DFT results

formula; observed; functional; remark; result
Ga0.625Al0.375N/Ga0.5Al0.5N heterojunction, strained to GaN (0001); -; HSE06+SOC; -; "conduction band step from the first layer to the second layer 0.164 eV; computed Eg(first layer) 3.881 eV; computed Eg(second layer) 4.121 eV"
InAs/Ga0.375Al0.625Sb heterojunction, strained to GaSb (001); -; HSE06+SOC; -; "conduction band step from the first layer to the second layer 1.390 eV; valence band step from the second layer to the first layer -0.351 eV; computed Eg(first layer) 0.263 eV; computed Eg(second layer) 1.302 eV"
GaP0.25As0.75/Al0.875In0.125P heterojunction, strained to GaAs (110); -; HSE06+SOC; -; "conduction band step from the first layer to the second layer -0.157 eV; valence band step from the second layer to the first layer 0.778 eV; computed Eg(first layer) 1.468 eV; computed Eg(second layer) 2.090 eV"
InAs/GaSb heterojunction, strained to Al0.125Ga0.875Sb (110); the interface of GaSb with InAs: conduction band offset = 0.92 eV (in size), valence band offset = 0.51 eV (GaSb's edge is the higher, (001) face); HSE06+SOC; -; "conduction band step from the first layer to the second layer 0.925 eV; valence band step from the second layer to the first layer -0.588 eV; computed Eg(first layer) 0.242 eV; computed Eg(second layer) 0.578 eV"
Al0.75Ga0.25As0.375Sb0.625/Al0.375Ga0.625As0.375Sb0.625 on InP(001); -; HSE06+SOC; -; "conduction band step from the first layer to the second layer -0.079 eV; valence band step from the second layer to the first layer -0.167 eV; computed Eg(first layer) 1.409 eV; computed Eg(second layer) 1.163 eV"
InAs/InP0.5625As0.4375 heterojunction, strained to InP0.5625As0.4375 (001); -; HSE06+SOC; -; "conduction band step from the first layer to the second layer 0.264 eV; valence band step from the second layer to the first layer 0.296 eV; computed Eg(first layer) 0.316 eV; computed Eg(second layer) 0.876 eV"
ZnTe0.625S0.375/Zn0.375Hg0.625Se heterojunction, strained to InP (001); -; HSE06+SOC; -; "conduction band step from the first layer to the second layer -1.528 eV; valence band step from the second layer to the first layer 0.184 eV; computed Eg(first layer) 1.851 eV; computed Eg(second layer) 0.507 eV"
β-Al1.5Ga0.5O3/β-Al1.25Ga0.75O3 on β-Al0.75Ga1.25O3(−201); -; a dielectric-dependent hybrid+SOC; -; "conduction band step from the first layer to the second layer -0.176 eV; computed Eg(first layer) 6.859 eV; computed Eg(second layer) 6.578 eV"
Ba0.5Pb0.5SnO3/SrZr0.75Hf0.25O3 on Ba0.5Pb0.5SnO3(001); -; a dielectric-dependent hybrid+SOC; this method failed a lab check: barrier for electrons; conduction band step from the first layer to the second layer 2.629 eV
GaAs0.875P0.125/Al0.5Ga0.5As on GaAs(110); -; HSE06+SOC; -; "conduction band step from the first layer to the second layer 0.305 eV; valence band step from the second layer to the first layer 0.251 eV; computed Eg(first layer) 1.387 eV; computed Eg(second layer) 1.943 eV"
CdTe/Mg0.5625Cd0.4375Te heterojunction, strained to CdTe (001); -; HSE06+SOC; -; "conduction band step from the first layer to the second layer 0.514 eV; valence band step from the second layer to the first layer 0.359 eV; computed Eg(first layer) 1.266 eV; computed Eg(second layer) 2.139 eV"
Ge0.15625Si0.84375/Sn0.0625Si0.9375 heterojunction, strained to Si0.75Ge0.25 (001); -; HSE06+SOC; -; "conduction band step from the first layer to the second layer 0.011 eV; valence band step from the second layer to the first layer -0.053 eV; computed Eg(first layer) 1.009 eV; computed Eg(second layer) 0.967 eV"
AlSb0.4375As0.5625/InSb0.125As0.875 heterojunction, strained to InAs (001); -; HSE06+SOC; -; "conduction band step from the first layer to the second layer -0.997 eV; valence band step from the second layer to the first layer -0.158 eV; computed Eg(first layer) 1.291 eV; computed Eg(second layer) 0.136 eV"
In0.3125Al0.6875As0.6875P0.3125/AlAs heterojunction, strained to GaAs (110); -; HSE06+SOC; -; "conduction band step from the first layer to the second layer -0.005 eV; valence band step from the second layer to the first layer 0.166 eV; computed Eg(first layer) 1.808 eV; computed Eg(second layer) 1.969 eV"
Cd0.8125Hg0.1875S/MgSe0.75S0.25 heterojunction, strained to InP (001); -; HSE06+SOC; -; "conduction band step from the first layer to the second layer 1.477 eV; valence band step from the second layer to the first layer 0.419 eV; computed Eg(first layer) 1.727 eV; computed Eg(second layer) 3.623 eV"
Ga0.8125Al0.1875N/In0.0625Al0.3125Ga0.625N heterojunction, strained to GaN (0001); -; HSE06+SOC; -; "conduction band step from the first layer to the second layer -0.023 eV; computed Eg(first layer) 3.572 eV; computed Eg(second layer) 3.471 eV"
Mg0.9375Zn0.0625S/Mg0.0625Zn0.9375Se heterojunction, strained to GaAs (001); -; HSE06+SOC; -; "conduction band step from the first layer to the second layer -0.484 eV; valence band step from the second layer to the first layer -1.527 eV; computed Eg(first layer) 4.382 eV; computed Eg(second layer) 2.371 eV"
GaP0.5As0.5/Ge heterojunction, strained to Ge (110); -; HSE06+SOC; this method failed a lab check: barrier for electrons; conduction band step from the first layer to the second layer -0.182 eV
In0.6875Al0.3125As0.1875P0.8125/InP heterojunction, strained to InP (001); -; HSE06+SOC; -; "conduction band step from the first layer to the second layer -0.327 eV; valence band step from the second layer to the first layer 0.014 eV; computed Eg(first layer) 1.697 eV; computed Eg(second layer) 1.384 eV"
ZnS0.0625Se0.9375/Zn0.375Cd0.625S on GaAs(001); -; HSE06+SOC; -; "conduction band step from the first layer to the second layer -0.518 eV; valence band step from the second layer to the first layer 0.608 eV; computed Eg(first layer) 2.340 eV; computed Eg(second layer) 2.430 eV"
La0.5Y0.5Sc0.75In0.25O3/BaSnO3 heterojunction, strained to La0.5Y0.5Sc0.75In0.25O3 (001); -; a dielectric-dependent hybrid+SOC; this method failed a lab check: barrier for electrons; conduction band step from the first layer to the second layer -3.576 eV
MgTe/Hg0.3125Zn0.25Mg0.4375Te heterojunction, strained to CdTe (001); -; HSE06+SOC; -; "conduction band step from the first layer to the second layer -0.963 eV; valence band step from the second layer to the first layer -0.634 eV; computed Eg(first layer) 2.935 eV; computed Eg(second layer) 1.337 eV"
Cd0.875Hg0.125Te/CdTe heterojunction, strained to Cd0.1875Mg0.8125Te (001); -; HSE06+SOC; -; "conduction band step from the first layer to the second layer 0.186 eV; valence band step from the second layer to the first layer 0.070 eV; computed Eg(first layer) 1.004 eV; computed Eg(second layer) 1.260 eV"
SrTiO3/Bi0.5La0.5InO3 heterojunction, strained to LaAl0.5Y0.5O3 (001); -; a dielectric-dependent hybrid+SOC; this method failed a lab check: barrier for electrons; conduction band step from the first layer to the second layer 1.068 eV